DFT results

| Formula | Space group | Method | Formation energy [eV per atom] |
|---|---|---|---|
| ABW-type CsFeSiO4 | - | r²SCAN+U | -2.45 |
| Ti8N5 | #115 | r2SCAN meta-GGA | -1.58 |
| zirconium | #194 | r2SCAN meta-GGA | 0.07 |
| RuAuAl2 | #123 | r2SCAN meta-GGA | -0.61 |
| NaLi5Ga7AlSb2Te12 | #1 | r2SCAN meta-GGA | -0.66 |
| CsPt2In3 | #164 | r²SCAN+rVV10 | -0.44 |
| Co3RhIr2 | P-62m | r2SCAN meta-GGA | 0.01 |
| LiBa2ScSi2 | #115 | r2SCAN meta-GGA | -0.53 |